{"compound": "MgCd₂SSe₂", "space_group": "Imm2, No. 44", "system": "(001)-plane biaxial strain: -3.6%, cell clamped out of plane", "method": "PET-OMAD-S (machine-learned potential)", "lowest zone-center optical phonon frequency (negative if imaginary) [cm⁻¹]": 27.41}
{"compound": "B2NP", "space_group": "Amm2", "method": "GFN1-xTB (tight binding)", "lowest zone-center optical phonon frequency (negative if imaginary) [cm⁻¹]": -312.0}
{"compound": "CdZn₃S₃Se", "space_group": "P3m1, No. 156", "system": "+4.5% equibiaxial strain in (0001)", "method": "PBEsol", "lowest zone-center optical phonon frequency (negative if imaginary) [cm⁻¹]": 41.66}
{"compound": "Pd2Pt3Ni3", "space_group": "Pmmm", "method": "MACE-MPA-0 (machine-learned potential)", "lowest zone-center optical phonon frequency (negative if imaginary) [cm⁻¹]": 84.24}
{"compound": "InGaAlSb3", "space_group": "P3m1", "method": "PBEsol", "lowest zone-center optical phonon frequency (negative if imaginary) [cm⁻¹]": 32.61}
{"compound": "ordered Mg₀.₅Zn₀.₅O", "space_group": "P4/mmm, No. 123", "method": "LDA+U", "lowest zone-center optical phonon frequency (negative if imaginary) [cm⁻¹]": 191.6}
{"compound": "ordered Mg₀.₂₅Zn₀.₇₅O", "space_group": "P-4m2, No. 115", "system": "uniaxial [110] strain of +4.5%", "method": "rigid-ion Morse (force field)", "lowest zone-center optical phonon frequency (negative if imaginary) [cm⁻¹]": 114.0}
{"compound": "ordered InP₀.₂As₀.₈", "space_group": "I-4, No. 82", "system": "-2% equibiaxial strain in (001)", "method": "SevenNet-0 (machine-learned potential)", "lowest zone-center optical phonon frequency (negative if imaginary) [cm⁻¹]": 58.46}